evGW0 predicts that CaLaMgTaO6 (R3) has a calculated bandgap of 7.36 eV.
DFT (r2SCAN) gives Mo3O5(OH) (P21/c) a formation energy of -1.85 eV per atom.
DFT (r2SCAN) gives NaSr2ReO6 (P21/c) a volume per atom of 13.5 Å³/atom.
DFT (r2SCAN) gives Ti5NiSb3 (P63/mcm) (remark: the magnetic order is undecided) a largest atomic magnetic moment of 0.19 μB, a magnetization of 0.00 T, a modulus of the electron spin polarization P(EF) of 0.00 % and a min(E_non-FM) − EFM of 0.0 meV per magnetic atom.
DFT (r2SCAN) predicts that Li7V5S12 (lithium vanadium sulfide) (P-1) has a shear modulus μ of 39 GPa and a Young's modulus (Y) of 97 GPa.
r2SCAN+DMFT at 600 K with a fixed double counting, paramagnetic predicts that La3Cr2N6 (lanthanum chromium nitride) (I4/mmm) (double counting: fixed, bands: r2scan, kelvin: 600) has a DMFT bandgap Eg in the PM phase of 0.0 eV, a largest long-time local moment (z component, paramagnetic DMFT) of 0.68 μB and a maximum instantaneous local moment along a single axis (DMFT) of 1.95 μB.
r2SCAN with spin-orbit coupling in second variation predicts that TaMnFe3Ge (tantalum manganese iron germanide) (P6_3mc) has a μ_orb of the most magnetic atom (r2SCAN) of 0.009 μB.
DFT (r2SCAN) predicts that Ca2OSe (P-1) has a density ρ of 3.55 g cm⁻³, a decomposition energy (negative if stable) of 89 meV atom⁻¹ and a cohesive energy of the solid of 5.07 eV per atom.